1. monoclinic Be$_{2}$ZnCdSe$_{4}$ in Pc: r²SCAN+D3(BJ) (remark: doubtful: it includes the strain energy of another functional's geometry) excess enthalpy over a mechanical mixture of Pna21 BeZnSe$_{2}$ and Pna21 BeCdSe$_{2}$ 6.346 meV atom⁻¹